| Compound | Functional | Sc-H bond length in the first product (bond formed by the reaction) [Å] | BO_Mayer(Sc–H) of the new bond in product 1 | q_Sc (Hirshfeld, product 1) [e] | Al-C bond length in the second product (bond formed by the reaction) [Å] | Mayer bond order between the newly bonded Al and C atoms in the second product | Hirshfeld charge of the aluminum atom in the second product [e] |
|---|---|---|---|---|---|---|---|
| gas-phase ligand exchange ScCp2Cl + AlH3 → ScHCpCl + AlH2Cp | ωB97X-D3(BJ) | 1.81 | 0.96 | 0.53 | 2.23 | 1.88 | 0.40 |